Computed values

SCAN predicts that nickel aluminum silicide (Ni₉Al₂Si) in P4/mmm (at a pressure of 1.5 GPa) has a density of states within about 0.4 eV of the Fermi energy of 0.867 states/eV per atom. r²SCAN predicts that ZrIrGa5 in P4/mmm (+2% biaxial strain in the (001) plane) (remark: doubtful) has a strain energy of 7.985 meV per atom. r2SCAN+D3(BJ) gives SnPt₂S₃Se₃ in P3m1 (-0.8% (0001) biaxial strain) an average volume per atom of 21 Å3/atom. EAM (force field) predicts that the Ti-Fe-Al compound TiFe₃Al₂ in P4/mmm has a bulk elastic modulus of 87 GPa. GFN1-xTB (tight binding) gives BAl₃P₂As₂ in Cmm2 a Voigt–Reuss–Hill shear modulus of 39.61 GPa, an E_Hill of 102.3 GPa, a Voigt-Reuss-Hill Poisson ratio ν_VRH of 0.292, a calculated Vickers hardness (empirical relation) of 5.981 GPa, a v_L (polycrystal) of 6.383 km s⁻¹ and a S-wave velocity of the polycrystalline material of 3.461 km s⁻¹. vdW-DF-C09 gives Ba4RhAg3 in R-3m a calculated E_g of 0.0 eV. vdW-DF-C09 predicts that the Au-In-Sn compound Au₃InSn₂ in P4mm has a density of states within about 0.2 eV of the Fermi energy of 0.453 states/eV per atom. SevenNet-l3i5 (machine-learned potential) predicts that beryllium copper scandium telluride (Be₂CuScTe₄) in I4̄2m has an average volume per atom of 27 Å3/atom. PBEsol predicts that RuCo₃GeSi₃ in R3 (-2% (0001) biaxial strain) has a lattice parameter along the a axis of 6.225 angstrom, a unit-cell edge length c of 8.066 angstrom, a ρ of 8.000 g/cc, an avg. NN distance r_NN of 2.312 angstrom, a shortest Co–X distance (X in the first shell) of 2.298 angstrom and a maximum distance from Co to its first-shell neighbors of 2.873 angstrom. r²SCAN predicts that BaSr₂CaZr₂Ti₂O₁₂ in R3m has a lattice parameter along the a axis of 5.703 angstrom, a unit-cell edge length c of 28.31 angstrom, a ρ of 5.140 g/cc and an avg. NN distance r_NN of 2.108 angstrom. PBEsol predicts that the Au-Cu-Sn compound Au₂CuSn₄ in C2/m (+3% (010) biaxial strain) (remark: doubtful) has a strain energy of 10.54 meV per atom. MACE-MPA-0 (machine-learned potential) gives Mg2PtO4 in Cmmm a bulk elastic modulus of 109 GPa.